a shorted capacitor of polar (Pca21) Hf0.5Zr0.5O2 (001) between VN(110) electrodes, 8 cation planes thick, ordered alloy, rock-salt VN strained to fit the film, single domain, polarization counted from cubic fluorite by RPBE on r²SCAN+rVV10 geometries (remark: the same calculation in r2SCAN+rVV10 missed its lab check; the electrode is strained by up to 6.4%; an electrode reconstructed; an interface reacted; includes any change in the interface's bonding) => change in electron barrier height on polarisation reversal (pointing away from the electrode minus towards it) 0.10 eV
amorphous In-Ga-Zn oxide (In:Ga:Zn = 3:2:1), O atom (neighbours In at 2.06 Å (which has 5 O), In at 2.07 Å (6 O), In at 2.14 Å (6 O)), defect-free, quenched sample 5, 1 eV broadening, energy scale calibrated to ZnO's measured peak by r²SCAN with half a core hole (remark: such values missed their lab check; a learned potential made the glass) => E_onset (O K-edge, σ = 0.25 Mb) 531.25 eV, O K-edge absorption centroid position in the 528–548 eV window 538.58 eV, oxygen K-edge absorption peak energy (1st of 3 peaks) 532.8 eV, O K-edge photoabsorption peak location (no. 2 of 3) 537.7 eV, energy position of peak 3 of 3 in the O K-edge absorption spectrum 541.0 eV
gaseous Fe(iPr-amd)2, name: bis(N,N'-diisopropylacetamidinato)iron by G0W0@ωB97X-D3(BJ)//ωB97X-D3(BJ) (remark: not checked against measurements) => IE of occupied level 25, numbered from the top with degenerate levels merged 12.5 eV, IE of occupied level 26, numbered from the top with degenerate levels merged 12.5 eV, IE of occupied level 27, numbered from the top with degenerate levels merged 13.1 eV, IE of occupied level 28, numbered from the top with degenerate levels merged 13.2 eV, IE of occupied level 29, numbered from the top with degenerate levels merged 13.4 eV, IE of occupied level 30, numbered from the top with degenerate levels merged 13.4 eV
Rh (space group Fm-3m), cleavage through a sheet of Pd on Rh sites in the (111) plane, 4.0 Pd per nm² or 1 per 4 primitive cells of the plane, neutral cell, cut between atomic planes 2.19 Å apart by r2SCAN meta-GGA (remark: r2SCAN probably overstates the clean faces' magnetism) => rigid separation energy in the large-separation limit 4.298 J m⁻²
amorphous InGaZnO4 quenched at 3 K/ps, Zn atom (neighbours O at 1.90, 1.94, 1.98 and 2.06 Å; nearest metal Ga at 2.74 Å; 2.34 Å from the defect) at interstitial H (charge +1; as a hydroxyl; nearest metals Zn at 2.3 Å, Zn at 2.4 Å, Zn at 2.5 Å, Ga at 2.6 Å and In at 2.9 Å) by r2SCAN meta-GGA (remark: not checked against measurements; a learned potential made the glass; includes a lasting rearrangement of the glass; without the cell's charged background, about 0.2 eV higher per unit of positive charge; with the core hole its sign may differ) => Zn 1s binding energy shift in the initial-state approximation, relative to the Zn mean in the pristine film 0.47 eV, change in the atom's initial-state Zn 1s binding energy on introducing the defect 0.61 eV
C replacing O, plus added H, near the interface of an amorphous Al2O3 layer on amorphous InGa3Zn2O8, 5.9 Å into the amorphous InGa3Zn2O8 from interface 1 by HSE06 hybrid DFT (remark: one site in one model; includes a wider rearrangement of the stack; an unsure charge correction; the passivant doesn't stay bonded at the defect; its depth differs with its charge; not checked against measurements) => defect passivation energy, H2 molecule reference, mid-gap Fermi level of amorphous InGa3Zn2O8 (negative = energy released) -1.53 eV
F-terminated Ge(110) (one F per surface Ge atom), etch step (*Ge)(*GeF)2GeF + HCl(g) → (*Ge)(*GeF)GeClF + *GeHF (HCl breaking the Ge-Ge chain bond), 1.36 nm² cell by rev-vdW-DF2//r²SCAN+rVV10 (remark: r2SCAN+rVV10 missed its lab check on barriers) => energy barrier from the adsorbed reactants to the transition state 1.59 eV, TS energy relative to isolated reactants 1.30 eV, reverse barrier height 0.84 eV, effective barrier (largest energy rise from an earlier to a later state along the pathway) 1.59 eV
amorphous oxide of In and Zn in the atomic ratio 5:1, O atom (neighbours Zn at 1.94 Å (which has 4 O), Zn at 1.98 Å (4 O), In at 2.21 Å (6 O), In at 2.26 Å (5 O); 2.57 Å from the defect) at interstitial H (charge -1; as H on metal; nearest metals Zn at 1.7 Å, In at 2.0 Å, Zn at 2.5 Å, Zn at 3.2 Å and In at 3.3 Å) by LAK on r²SCAN geometries (remark: such values missed their lab check; a learned potential made the glass; usually not the lowest form at this charge) => C_Q(¹⁷O) -1.95 MHz, electric field gradient asymmetry parameter 0.19
amorphous 2:3:1 indium-gallium-zinc oxide, In atom (bonded to 6 O at 2.08 to 2.35 Å), defect-free, quenched sample 3 by LAK on r²SCAN geometries (remark: such values missed their lab check, which had only other elements; a learned potential made the glass) => QCC C_Q for In-115 194 MHz
amorphous In-Zn oxide (In:Zn = 1:5), O atom (bonded to 1 In and 3 Zn; 3.80 Å from the defect) at an O vacancy (charge 0; the missing O was bonded to 2 In and 2 Zn; nearest metals In at 1.7 Å, Zn at 1.9 Å, Zn at 2.1 Å, In at 2.9 Å and Zn at 3.2 Å) by LAK on r²SCAN geometries (remark: such values missed their lab check; a learned potential made the glass; it may ionize in a larger cell) => C_Q(¹⁷O) 2.48 MHz
the reaction Ta(CH3)Cl2* → TaCl2* + CH3* on N-terminated ε-TaN(10-11) by rev-vdW-DF2 (remark: this method puts whole depositions too far uphill) => reaction energy at infinite separation of the adsorbed species -0.19 eV
amorphous oxide of In and Zn in the atomic ratio 2:1, In atom (bonded to 5 O; 3.43 Å from the defect) at interstitial H (charge +1; as a hydroxyl; nearest metals Zn at 2.4 Å, Zn at 2.6 Å, In at 2.7 Å, In at 2.9 Å and In at 2.9 Å) by HSE06 on r²SCAN geometries (remark: such values missed their lab check, which had only other elements; a learned potential made the glass) => QCC C_Q for In-115 168 MHz
Cd-substituted wurtzite ZnS (41.7% cation-site substitution), stress-free, one quasi-random Zn28Cd20S48 cell by r2SCAN meta-GGA (remark: not checked against measurements) => longitudinal acoustic velocity along c (open circuit) 5.25 km/s
Ir(111) (clean surface), ordered monolayer of the phosphonic acid C11H25O4P (R-PO(OH)2 → RPO3H* + ½ H2, R = 11-hydroxyundecyl) by rev-vdW-DF2 (remark: not checked against measurements; a thicker slab probably binds a little more strongly; a small difference, which magnifies errors) => reaction energy ΔEr per molecule inserted into the monolayer (from 3.93 to 4.49 molecules/nm², negative if downhill) -1.7 eV, reaction energy ΔEr per molecule inserted into the monolayer (from 4.49 to 5.24 molecules/nm², negative if downhill) -1.6 eV
HfO2 (space group Pca21), Lu on Hf's site, charge +1, spin 1, about C1 symmetry, nucleus: O with 3 Hf at 2.07 to 2.17 Å, 2.73 Å from the atom with the most spin by HSE06 hybrid DFT (remark: a lower, rearranged state exists; the electron may be partly the host's own) => smallest-magnitude principal value of the ¹⁷O hyperfine tensor 0.48 MHz, ¹⁷O principal hyperfine coupling constant (middle by magnitude) 0.58 MHz, largest-magnitude principal value of the ¹⁷O hyperfine tensor -11.5 MHz, core-polarisation term of the isotropic ¹⁷O HFCC 3.34 MHz
hydroxylated (101) face of α-cristobalite SiO2 with 4.9 OH nm⁻² present as single silanols, band of the symmetric Si-C stretch of CH3 bonded to Si (mixed with the symmetric Si-O stretch of O bonded to two Si; one mode per cell) at the reacting site before the step O-SiMe3* + ZrCl4 → O-ZrCl3* + SiMe3Cl (earlier: SiMe3(NMe2) binds at O-H and loses NMe2 as HNMe2), 1.6 nm² cell by rev-vdW-DF2 (remark: such values missed their lab check in r2SCAN+rVV10; less sure, as it couples to atoms that were held) => harmonic frequency 579 cm^-1